[DFT (r2SCAN)] orthorhombic AuGeS (space group No. 31), for T = 600 K (remark: metallic, and in good metals electrons carry most of the heat; the lattice part leaves out scattering by electrons, so may be too high): a-axis κ_ph within one 100 nm crystallite = 1.3 W m-1 K-1, single-grain lattice thermal conductivity κ_l (b axis, 100 nm grain) = 0.99 W m-1 K-1, lattice thermal conductivity along the c axis within a single 100 nm grain = 1.4 W m-1 K-1
[DFT (r2SCAN)] monoclinic ScGaAl2O6 (space group No. 15), for T = 600 K: a-axis κ_ph within one 100 nm crystallite = 3.0 W m-1 K-1, single-grain lattice thermal conductivity κ_l (b axis, 100 nm grain) = 3.0 W m-1 K-1, lattice thermal conductivity along the c axis within a single 100 nm grain = 4.7 W m-1 K-1